Simulation summary

Formula & Symmetry & Case & Functional & Boron-11 quadrupole coupling constant (QCC) [MHz] & Voronoi spin population of the atom [electrons] \\
\hline
h-BN & P63/mmc, No. 194 & (Be_{B}–Be_{B}) defect complex, at the measured lattice, charge 0, spin 1, about C1 symmetry, nucleus: B with 3 N at 1.42 to 1.44 Å, 1.42 Å from the atom with the most spin & r2SCAN on HSE06 geometries & 3.91 & 0.003 \\